| Crystal | Space group | Method | vt (polycrystal) [km/s] | Debye temperature from elastic constants [K] |
|---|---|---|---|---|
| tetragonal intermetallic Pt2CuAg5 | I4/mmm | EAM (force field) | 1.921 | 258.2 |